{"formula": "trigonal copper telluride (Cu2Te)", "sg": "P-3m1, No. 164", "measured": "Cu2Te (hexagonal, P6/mmm): density 7.27 g/cm³", "xc": "HSE06", "theoretical least direct gap [eV]": 1.21, "density [g/cm³]": 6.67, "energy above competing phases [meV/atom]": -10}
{"formula": "trigonal radium thorium bromide (RaThBr6)", "sg": "P-31c, No. 163", "xc": "HSE06", "theoretical least direct gap [eV]": 5.51}
{"formula": "cubic thallium magnesium iodide (TlMgI3)", "sg": "Pm-3m, No. 221", "xc": "r²SCAN", "theoretical least direct gap [eV]": 2.67}
{"formula": "orthorhombic calcium scandium sulfide (CaSc2S4)", "sg": "Pnma, No. 62", "xc": "r2SCANh", "theoretical least direct gap [eV]": 2.26, "density [g/cm³]": 2.95, "energy above competing phases [meV/atom]": -6}